Simulation summary

the study of adsorption in HSE06 (starting from r2SCAN's structures) predicts that Zr4InN2(130) surface (Cmcm) has a DFT-HSE06 adsorption energy of atomic hydrogen of -1.41 eV, a DFT-HSE06 adsorption energy of atomic nitrogen of -2.44 eV and a HSE06 adsorption energy of H relative to that of N of 1.04 eV.

r2SCAN+rVV10 gives Ba4O3 (R-3m) an atomic volume of 25.8 Å³ per atom.

r²SCAN gives Li at an interstitial site (Li(i)) in FeB-type TiSi an interstitial lithium binding energy of -2.70 eV, a voltage for inserting one lithium atom of -2.70 V, a ΔV_rel(Li_i) of 9.8 Å3 and a change in total magnetic moment of the cell on adding one Li atom of 0.00 μB.

r²SCAN gives Co at an interstitial site (Co(i)) in Sr4Bi6O19 (I23) (remark: may include the filling of a band, with the framework broken) an interstitial cobalt binding energy of 1.25 eV.

r2SCAN, against HSE06's band edges gives C on N's site in ScAl3N4 (Cm) a classical energy barrier to non-radiative capture at the defect of 1.36 eV and an acceptor-related emission peak energy of 1.91 eV.

HSE06 gives Y9Ga5S21 (R3) a calculated bandgap energy of 2.63 eV.

r²SCAN gives Sc2MgHf (R-3m) a mass density of 5.13 g cm⁻³, an atomisation energy per atom of 4.01 eV/atom and a density of states at the Fermi level of 0.718 per eV per atom.

r2SCAN+rVV10 gives TiSn2Se4 (Pbam) a formation enthalpy of -0.77 eV/atom.

r²SCAN predicts that NiAs-type TiS has a mass density of 4.48 g cm⁻³, a decomposition energy ΔE_d (compound minus competing phases) of 65 meV atom⁻¹, an atomisation energy per atom of 5.40 eV/atom and a density of states at the Fermi level of 0.71 per eV per atom. Experiment gives it a density of 4.46 g/cm³.

r²SCAN gives Tb2PdAg (Fm-3m) a bulk modulus B_0 of 85 GPa.

r2SCAN+D4 gives a neutral Te vacancy defect (VTe) in rhombohedral Bi2Te3 (R-3m) (under tellurium-rich conditions) an E_form of 1.80 eV.

r²SCAN predicts that NbRuP(013) surface (Pnma) has a γ_surf of 2.32 J/m^2.

band alignment (HSE06, as a correction to r2SCAN) predicts that α-SrTa2O6(201) surface has a HSE06 electron injection barrier from cubic SiC of 1.96 eV, a HSE06 VBO for holes coming from cubic SiC of 0.64 eV and a HSE06 limiting barrier height for carriers from cubic SiC at the most stable facet of 0.64 eV.

r²SCAN gives NdScSb (I4/mmm) a mass density of 6.24 g cm⁻³, a decomposition energy ΔE_d (compound minus competing phases) of -51 meV atom⁻¹ and a density of states at the Fermi level of 0.88 per eV per atom.

the study of doping limits (r2SCAN+rVV10, against HSE06's band edges) predicts that MgCd2Te3 (Cc) has an n-type doping limit below the conduction band minimum of 0.00 eV, an E_F − E_V at the p-type doping limit of 0.06 eV and a lesser of the p-type doping limit above E_V and the n-type doping limit below E_C of 0.00 eV.

r2SCAN+rVV10 predicts that K2Ga4O7 (C2/c) has a formation enthalpy of -2.02 eV/atom.